First-principles data

formula & space group & theory & Fermi-level density of states [per eV per atom] \\
\hline
ScHf$_3$Ru$_4$ & Pmmm & DFT (r2SCAN) & 0.22 \\
Ti$_5$Sn & Cmmm & DFT (r2SCAN) & 0.60 \\
TiPd$_{14}$Ag & P4/mmm & DFT (r2SCAN) & 1.04 \\
SmAuGe & P6$_3$mc & DFT (r2SCAN) & 0.21 \\